Formula	Symmetry	Case	Functional	Remark	Result
rutile-phase TiO2 containing 1 La and 1 V in place of Ti atoms per 16 formula units	-	lowest-energy config. found, stress σ = 0, s.g. P1	DFT (LDA)	not checked against measurements; the rutile cell is partly reconstructed; the rutile cell can't hold a distortion that may lower it	calculated energy band gap 1.77 eV
amorphous Ga-Zn oxide (Ga:Zn = 1:2)	-	O atom (neighbours Ga at 1.85 Å (which has 4 O), Ga at 1.92 Å (4 O), Zn at 1.96 Å (4 O); 2.76 Å from the defect) at an O vacancy (charge 0; the missing O was bonded to 2 Ga and 1 Zn; nearest metals Zn at 1.5 Å, Ga at 1.9 Å, Ga at 2.4 Å, Zn at 3.2 Å and Zn at 3.4 Å), 1 eV broadening, energy scale calibrated to ZnO's measured peak	LAK with a full core hole on r2SCAN geometries	not checked against measurements; a learned potential made the glass	O K-edge absorption intensity at the top of peak 1 of 3 (as a cross section) 1.10 Mb; peak absorption cross section at the oxygen K edge (2nd peak out of 3) 0.79 Mb; peak absorption cross section σ_peak at the oxygen K edge (3rd peak out of 3) 0.46 Mb
amorphous indium zinc oxide with an atomic In:Zn ratio of 1:2	-	O atom (bonded to 1 In and 3 Zn; 2.90 Å from the defect) at an O vacancy (charge 0; the missing O was bonded to 4 Zn; nearest metals Zn at 1.6 Å, Zn at 1.7 Å, Zn at 1.8 Å, Zn at 2.4 Å and Zn at 3.4 Å)	HSE06 on r2SCAN geometries	such values missed their lab check; a learned potential made the glass	¹⁷O C_Q 2.10 MHz
wurtzite AlN	P6_3mc	O_{N}-Hf_{Al} complex, charge +1, spin 1/2, about C1 symmetry, nucleus: Al with 4 N at 1.88 to 1.90 Å, 5.32 Å from the atom with the most spin	PBEsol on HSE06 geometries	-	²⁷Al CQ 1.70 MHz; atomic spin population (Voronoi partitioning) 0.011 electrons
amorphous InGaZnO4 (quenching rate = 270 K/ps) with one O atom replaced by Cl	-	-	DFT (r2SCAN)	a learned potential made the glass; not checked against measurements	standard deviation over sites of the Fermi level, counted upwards from the conduction band minimum, at which the ion takes two electrons and parts into a neutral O vacancy and a distant ion (charge +1) 0.44 eV
gas-phase loss of an Cl atom from SiCl2(thf), giving SiCl(thf)	-	thf: tetrahydrofuran	CCSD(T)//ωB97X-D3(BJ)	not checked against measurements	dissociation energy at 0 K 4.43 eV
β-Ga2O3	C2/m	Re on Ga's site, charge +3, spin 1/2, on the Ga site with 6 O at a mean 2.00 Å, about Cs symmetry, nucleus: Ga with 4 O at 1.81 to 1.94 Å, 3.53 Å from the atom with the most spin, mean of 2 alike	hybrid DFT (HSE06)	the isotropic part lacks core polarization	⁶⁹Ga principal hyperfine coupling constant (smallest in magnitude) 8.33 MHz; gallium-69 hyperfine parameter along the principal axis of second-strongest coupling 8.39 MHz; ⁶⁹Ga principal hyperfine coupling constant (largest in magnitude) 11.3 MHz
amorphous indium gallium oxide with an atomic In:Ga ratio of 1:1	-	O atom (bonded to 3 Ga; 2.44 Å from the defect) at an O vacancy (charge +2; the missing O was bonded to 1 In and 3 Ga; nearest metals Ga at 2.2 Å, Ga at 2.3 Å, Ga at 2.3 Å, In at 2.7 Å and Ga at 3.0 Å)	DFT (r2SCAN)	not checked against measurements; a learned potential made the glass; without the cell's charged background, about 0.2 eV higher per unit of positive charge; with the core hole its sign may differ	initial-state O 1s core-level shift (CLS) from the mean O binding energy in the defect-free film 0.51 eV; defect-induced initial-state shift in the O 1s binding energy of the same atom 0.54 eV
bixbyite In2O3	Ia-3	Mo_{In}-Al_{In} complex, q = +3, In sites with In–O = 2.18 Å (×6) and In–O = 2.13–2.23 Å (×6), respectively	DFT (r2SCAN)	-	Bader charge on a single O atom at 1.0 Å from the defect centre -1.11 e; Bader charge on a single O atom at 2.3 Å from the defect centre -1.37 e; Bader charge on a single O atom at 2.4 Å from the defect centre -1.13 e; Bader charge of one O atom 2.5 Å from the defect center (lower value of the 2 types at that distance) -1.38 e; O QTAIM charge (single atom, 2.5 Å from the defect centre, higher-valued of 2 site types there) -1.14 e; Bader charge on a single O atom at 2.7 Å from the defect centre -1.38 e
C on Si's site near the interface of nitrided SiO2 on the polar faces of 4H-SiC	-	3.2 Å into the 4H-SiC from interface 1, the Si face, (0001), of 4H-SiC against nitrided SiO2, at a site bonded to 4 C	hybrid DFT (HSE06)	one site in one model	net spin moment of the cell at charge +1 1 μB; minimum bond length at the C atom (C–C bond), charge state +1 1.504 Å; intrinsic atomic orbital charge, C atom, q = +1 0.21 e; largest local magnetic moment by Hirshfeld analysis, on C, charge state +1 0.57 μB
amorphous indium zinc oxide with an atomic In:Zn ratio of 2:1	-	Zn atom (bonded to 3 O; to 4 O without the defect; 1.99 Å from the defect) at an O vacancy with one H 2.8 Å away (charge -1; as H on metal; the missing O was bonded to 3 In; the metals nearest to the vacant site are In at 1.4 Å, Zn at 2.0 Å, Zn at 2.4 Å, In at 2.5 Å and Zn at 3.2 Å)	DFT (r2SCAN)	not checked against measurements; a learned potential made the glass; the structure isn't a minimum in HSE06; it may ionize in a larger cell; metals trap two of the electrons, and in HSE06 such forms are almost never as stable as charge +1; without the cell's charged background, about 0.2 eV higher per unit of positive charge; with the core hole its sign may differ	initial-state Zn 1s core-level shift (CLS) from the mean Zn binding energy in the defect-free film 0.64 eV; defect-induced initial-state shift in the Zn 1s binding energy of the same atom 0.76 eV
abstraction reaction SiF4 + GeH3 → SiF3 + GeH3F in the gas phase	-	-	r2SCAN-D4//ωB97X-D3(BJ)	the same calculation in ωB97M-V missed its lab check on activation energies; the saddle lies below the separated products	enthalpic barrier at 298 K from infinitely separated reactants along the doublet reaction path 146.3 kJ/mol
Ga-site-doped GaP (F-43m) with 3.9×10²⁰ Si atoms per cm³ (1.56% of that sublattice)	-	without spin-orbit coupling, periodic arrangement of neutral dopant atoms, undoped bulk r2SCAN cell dimensions	LAK on r2SCAN geometries	the same calculation in HSE06 missed its lab check; the sampled k-points may miss some valleys	Drude effective mass of the pure host with as many conduction electrons on a homogeneous positive background 0.401 m_e; unscreened ωp of the jellium-compensated pristine host at equal electron concentration 1.15 eV
gaseous PMe2(SiMe3)	-	name: dimethyl(trimethylsilyl)phosphine	ωB97M-V without VV10//ωB97X-D3(BJ)	not checked against measurements	isotropic static electronic polarizability 17.7 Å3
a-Al2O3 on a-InGaZnO4	-	Al atom (bonded to 5 O at 1.72 to 1.95 Å; 2.5 Å from the defect's centre; 3.3 Å into the amorphous Al2O3 from the interface) at an O vacancy with added S (charge +4; 5.3 Å into the amorphous Al2O3 from the interface) in a stack	HSE06 ΔSCF	atoms' shifts narrowly missed their lab check; one small model of the interface; includes a wider rearrangement of the stack; atoms move off their sites; the frozen core made Al's shifts 12% off in test molecules	Al 2p BE shift vs. the same atom without the defect 2.02 eV
a shorted capacitor of polar (Pca21) HfO2 (111) between Ru(0001) electrodes	-	6 cation planes thick, hcp Ru strained to fit the film, abrupt single-domain model, polarization counted from cubic fluorite, with 1/2 O removed and 1/2 N added for each outermost cation at its top interface, polarized toward the top interface	RPBE on r2SCAN+rVV10 geometries	the same calculation in HSE06 missed its lab check	electron SBH at the interface on the tail side of the polarization vector 1.89 eV; electron barrier height for polarization directed toward the interface 1.78 eV; Φp (P pointing away from the interface) 2.64 eV; hole injection barrier at the electrode to which the polarization points 2.75 eV
initially bare Si0.5Ge0.5(100)-p(2×2) with buckled dimers after adsorption of 8.2 H per nm²	-	removal of one surface atom as SiH2(g), simulation cell with a 1.23 nm² cross-section parallel to the surface	RPBE//r2SCAN+rVV10	not checked against measurements; a rebuilt layer, which a real surface needn't reach; an upper bound; one random arrangement of the alloy	energy required for removal at the least strongly held site found, any ligands being taken from the surface 3.81 eV
Mo2C	Pbcn	Pt impurity, rich limits from the elemental reference phases or the onset of spontaneous vacancy formation, neglecting secondary compound phases	PBEsol on r2SCAN geometries	not checked against measurements; a lower, disordered structure isn't counted; this route is in doubt	equilibrium Ea for interstitial diffusion from the ground-state site, Mo-rich 4.81 eV; equilibrium Ea for interstitial diffusion from the ground-state site, C-rich 5.12 eV
ordered Hf0.5Zr0.5O2	Pc	H_{i}-Y_{Zr} complex, net spin moment: 1 μB for charge +1, 0 μB for charge 0, metastable defect configuration for charge 0	DFT (r2SCAN)	the same atoms are lower as another defect; one charge would lose its carrier to a band; from an extrapolated curve; such values missed their lab check	relaxation energy in charge state +1, from the equilibrium geometry of charge state 0 0.79 eV; Huang–Rhys factor in charge state +1, starting from the geometry of charge state 0 26
amorphous-phase HfF4	-	ligand transfer F* + HBr → Br* + HF, which hands Br to a top Hf atom (originally bonded to 6 F), simulation cell with a 1.39 nm² cross-section parallel to the surface	transition-state theory on r2SCAN+rVV10	this method missed its lab check on barriers; one site of one small amorphous model; the products lie above the transition state	log10 of the reaction rate per free site (s⁻¹) from the gas at 1 Torr and 150 °C 4.1; log10 of the reaction rate per free site (s⁻¹) from the gas at 1 Torr and 250 °C 3.8; log10 of the reaction rate per free site (s⁻¹) from the gas at 1 Torr and 350 °C 3.5; base-10 logarithm of the forward rate constant in s⁻¹ at 150 °C, with the adsorbed state as the initial state 9.1; base-10 logarithm of the forward rate constant in s⁻¹ at 250 °C, with the adsorbed state as the initial state 9.8; base-10 logarithm of the forward rate constant in s⁻¹ at 350 °C, with the adsorbed state as the initial state 10.3
interstitial O near the interface of amorphous Al2O3 on amorphous In3GaZn2O8	-	1.4 Å into the amorphous Al2O3 from interface 2, bonded to 1 Al + 2 O at charge +2, bonded to 3 Al + 1 In at charge -2	HISS	one site in one model; includes a wider rearrangement of the stack; the same calculation in HSE06 missed its lab check	U_eff (q = -1) -0.39 eV
H/Ge(111) at a coverage of one H on every top-layer Ge atom	-	etch step (*Ge)GeHCl2 → *GeCl + GeHCl(g) (GeHCl leaving), computational cell spanning 1.25 nm² in the surface plane	rev-vdW-DF2//r2SCAN+rVV10	not checked against measurements	reaction energy to the pre-desorption adsorbed state 0.96 eV
GaN(10-10), with one NH2 on each top Ga and one H on each top N	-	reaction N-GaMe2* + N → N-GaMe(CH2)* + NH (hydrogen abstraction by a radical; following N-H* + GaMe3 → N-GaMe2* + CH4; the grafted Ga is bonded to one N and one NH2 of the surface), 0.99 nm² cell	r2SCAN+rVV10	-	ε_HOMO of the product slab relative to the vacuum level after removal of any volatile product -5.17 eV; slab ε_LUMO referenced to the vacuum level (after the step, any evolved gas removed) -2.67 eV; μ_after − μ_before for the surface in this step (per cell, outward component, without any gaseous product) 0.00 e Å
wet-etch step in which HF and H3O⁺ in water jointly break the Si-N bond of the SiCN cluster model SiF3-N(CH3)2	-	1 M pre-complexed etchant, +3 explicit H2O, associative route	ωB97M-V/SMD//B3LYP-D4	this method missed its lab check	free energy of the product complex with respect to the isolated reactants at 25 °C -122.4 kJ/mol
alpha-quartz SiO2	P3_221	Sn_{Si}-P_{Si} complex, overall spin moment 0 μB when the defect charge is +1, 1 μB when it is 0	hybrid DFT (HSE06)	other motions may carry the capture; one vibration describes it poorly; such barriers missed their lab check, and real ones can be far lower	Marcus barrier for electron capture in charge state +1 0.14 eV
initially clean α-Al2O3(1-102) after 1:2 replacement of oxygen by fluorine (1.6 O nm⁻² replaced)	-	simulation cell with a 1.22 nm² cross-section parallel to the surface	HSE06//r2SCAN+rVV10	a rebuilt layer, which a real surface needn't reach	vacuum level offset between the modified and unmodified surfaces (modified minus unmodified), referenced to the bulk-like region of the slab 0.67 eV
substitutional Ti at a top-layer Al site of the Al-terminated NiAl(100) surface	-	-	rev-vdW-DF2	this method missed its lab check on pure metals	E_seg (vs. equivalent site 5.7 Å deep, negative when this site is preferred) -0.12 eV
rhombohedral perovskite LaAlO3	-	V_{Al}-N_{O} complex, ground-state structure at each charge state q	DD-r2SCAN	rough, as the host's stress is far from linear; not checked against measurements	pressure coefficient of the (+2/+1) transition level relative to the valence band maximum -12 meV/GPa; rate of change with pressure of EC − ET for the (+2/+1) level 3 meV/GPa
diamond cubic Si	-	Pt_{i}, overall spin moment 1 μB when the defect charge is +1, 0 μB when it is 0	DFT (r2SCAN)	one charge would lose its carrier to a band; depends on the cell's size; such values missed their lab check	relaxation energy in charge state +1, from the equilibrium geometry of charge state 0 0.02 eV; Huang–Rhys factor in charge state +1, starting from the geometry of charge state 0 0.79; effective harmonic phonon energy of the q = +1 potential energy curve in the +1/0 configuration coordinate diagram 19 meV; relaxation energy in charge state 0, from the equilibrium geometry of charge state +1 0.03 eV; Huang–Rhys factor in charge state 0, starting from the geometry of charge state +1 1.2; effective harmonic phonon energy of the q = 0 potential energy curve in the +1/0 configuration coordinate diagram 26 meV
Ta4N5	I4/m	Zr_{Ta}, rich limits from the elemental reference phases or the onset of spontaneous vacancy formation, neglecting secondary compound phases	optB86b-vdW on r2SCAN geometries	not checked against measurements	Zr impurity formation energy in the Ta-rich limit, referenced to bulk Zr -1.19 eV; Zr impurity formation energy in the N-rich limit, referenced to bulk Zr -3.74 eV
amorphous phase of Hf2Si2O5N2	-	reaction Si-O + H2 → Si-H + H-O of one molecule with one Si-O bond, 3 typical bonds, averaged	r2SCAN+rVV10	barely checked against measurements; a learned potential made the glass; probably about 0.2 eV too low, to judge by coupled cluster on molecules; the search is unsure in glasses with a metal; at some sites the attacked bond doesn't fully break; the search may have missed a lower form; at some sites a higher saddle may lie on the way	transition-state energy relative to the gas-phase molecule and pristine glass 2.58 eV; activation energy Ea from the lowest-energy pre-reaction state at the bond 2.45 eV
Mg diffusion along the Σ3 (112)[1-10] symmetric tilt grain boundary in bcc Mo	-	-	DFT (r2SCAN)	this method missed its lab check	relative energy of substitutional Mg, referenced to the most stable Mg state there 0.00 eV; excess energy of the Mg_Mo–V_Mo defect complex over the most favorable Mg state there 2.47 eV